surface reaction MoCl4_ad → MoCl3_ad + Cl_ad on Si-terminated Mo3Si(110) in the presence of 5.9 coadsorbed I per nm², 1.35 nm² cell by rev-vdW-DF2 → Mo–Cl distance in the transition state, breaking bond 3.32 Å, imaginary frequency of the transition state (magnitude, rigid slab) 28 cm-1, net Bader charge on the adsorbate in the activated complex -0.53 e, ΔZPE‡ (forward) 0.00 eV